Calculated properties

[DFT (PBEsol)] Sc2VO5 (I-4): formation energy per atom = -3.2 eV atom⁻¹
[PBEsol+DMFT] D022 NbAl3 (I4/mmm, tetragonal): largest long-lived d-shell local moment in the paramagnetic state = 0.000 μB, maximum short-time (τ = 0) d-shell moment = 1.699 μB
[DFT (PBEsol)] GeS2 (Fdd2), (010) surface, 20.7 Å film: ionization potential = 6.2 eV
[DFT (r2SCAN)] monoclinic tantalum niobium molybdenum germanide TaNb2MoGe8 (Pm, monoclinic): a-axis lattice constant = 6.461 Å, cell length b = 3.479 Å, unit cell dimension c = 8.878 Å